triclinic Cd2MgSe3 [P1], Se-site N (N_{Se}) (site 1 of 6), 1 in 12 by LDA (remark: doubtful: it includes the strain energy of another functional's geometry) => substitution energy 2.2 eV
rhombohedral Sr3SbO6 [R-3], Sr-site Ta (Ta_{Sr}) (site 1 of 2), 1 in 12 by AM05 (remark: doubtful: it includes the strain energy of another functional's geometry) => substitution energy -7.2 eV
KNaPdSe2 [Cmc21], Ag substituting for Pd, 1 in 6 by r2SCAN+rVV10 => substitution energy 1.0 eV
Ca2MoN3 [P-1], C substituting for N (site 2 of 3), 1 in 18 by PBEsol => substitution energy 2.4 eV
Cd6S4SeTe [P1], Zn substituting for Cd (next to 3 S and 1 Se), 1 in 24 by LDA (remark: doubtful: it includes the strain energy of another functional's geometry) => substitution energy -0.2 eV
PdGa [P213], Al substituting for Ga, 1 in 16 by PBEsol => substitution energy -0.5 eV
cubic GaCr4Nb [F-43m], Ga-site Si (Si_{Ga}), 1 in 4 by r2SCAN+rVV10 => substitution energy -0.2 eV
tetragonal MgSrBa2O [P4/mmm], Ba-site Y (Y_{Ba}), 1 in 12 by BLYP (remark: doubtful: it includes the strain energy of another functional's geometry) => substitution energy -0.2 eV
EuFe2Si2 [I4/mmm], Hf substituting for Eu, 1 in 5 by PET-OMat-S (machine-learned potential) => substitution energy 0.0 eV
tetragonal CuPdPtFe [I-4m2], Pd-site Ag (Ag_{Pd}), 1 in 8 by r²SCAN => substitution energy 1.0 eV
Cu3Au-type Mn3Ge, Mn-site Re (Re_{Mn}), 1 in 24 by PBEsol => substitution energy 0.3 eV
Ti8C5 [R-3m], Ir substituting for Ti (3-fold site), 1 in 16 by LDA (remark: doubtful: it includes the strain energy of another functional's geometry) => substitution energy 0.7 eV
B1 InAs, As-site Bi (Bi_{As}), 1 in 16 by OFR2 (remark: doubtful: it includes the strain energy of another functional's geometry) => substitution energy 0.5 eV
rhombohedral In6NP4As [R3], P-site Si (Si_{P}) (site 2 of 2), 1 in 8 by r²SCAN => substitution energy 2.0 eV
hexagonal MoTaSi [P-62m], Si-site Sb (Sb_{Si}) (6-fold site), 1 in 9 by mBEEF (remark: doubtful: it includes the strain energy of another functional's geometry) => substitution energy 2.8 eV
post-titanite CaGe2O5, Ca-site Au (Au_{Ca}), 1 in 4 by vdW-DF-cx (remark: doubtful: it includes the strain energy of another functional's geometry) => substitution energy 9.1 eV
orthorhombic AuIr3Y2Si4 [C222], Si-site Ge (Ge_{Si}) (site 2 of 3), 1 in 12 by SOGGA (remark: doubtful: it includes the strain energy of another functional's geometry) => substitution energy 0.7 eV
orthorhombic Ga3Ir2Ba [Cmcm], Ga-site Al (Al_{Ga}) (6-fold site), 1 in 12 by SevenNet-l3i5 (machine-learned potential) => substitution energy -0.6 eV
trigonal Zr5Te6 [P-3m1], Zr-site K (K_{Zr}) (site 1 of 4), 1 in 15 by r²SCAN => substitution energy 1.5 eV
hexagonal Ga5InSr3Ba2 [P-6m2], Ga-site Cd (Cd_{Ga}) (3-fold site), 1 in 20 by r²SCAN => substitution energy 0.4 eV
h-InYO3, In-site Sb (Sb_{In}), 1 in 6 by r²SCAN (remark: doubtful) => substitution energy 2.2 eV
orthorhombic Ba3PAs [Cmmm], As-site Ge (Ge_{As}) (4-fold site), 1 in 6 by PBEsol (remark: doubtful: it relaxed to a cell whose proportions differ from the given one's by over 8%) => substitution energy 1.7 eV
AlB2-type MnB2, Mn-site Mg (Mg_{Mn}), 1 in 8 by SevenNet-l3i5 (machine-learned potential) => substitution energy 0.4 eV
monoclinic Ge9Si5 [Cm], Si-site Sn (Sn_{Si}) (site 2 of 5), 1 in 15 by PET-OMat-S (machine-learned potential) => substitution energy 0.3 eV
Ni3AgCu2Sn2 [P-4m2], Zn substituting for Ag, 1 in 4 by SevenNet-l3i5 (machine-learned potential) => substitution energy -0.3 eV
orthorhombic TiZr3Hf4 [Pmn21], Zr-site Sc (Sc_{Zr}) (site 1 of 2), 1 in 12 by r²SCAN => substitution energy -0.1 eV
CsCl-type AlCo, Al-site Pb (Pb_{Al}), 1 in 16 by LDA (remark: doubtful: it includes the strain energy of another functional's geometry) => substitution energy 3.7 eV
rhombohedral AlRu4Nb2Ti [R-3m], Al-site Pb (Pb_{Al}), 1 in 4 by r²SCAN => substitution energy 3.3 eV
tetragonal BiYLa [I4/mmm], La-site Zr (Zr_{La}), 1 in 10 by HSE06 => substitution energy 0.7 eV
orthorhombic Pd4Si [Fdd2], Si-site Ga (Ga_{Si}), 1 in 6 by optB88-vdW (remark: doubtful: it includes the strain energy of another functional's geometry) => substitution energy 0.5 eV
monoclinic Ga7N3P4 [Cm], Ga-site Si (Si_{Ga}) (site 4 of 7), 1 in 21 by PBEsol => substitution energy -0.3 eV
tetragonal Ge5Si3 [P-4m2], Ge-site P (P_{Ge}) (site 3 of 3), 1 in 20 by PBEsol => substitution energy 0.4 eV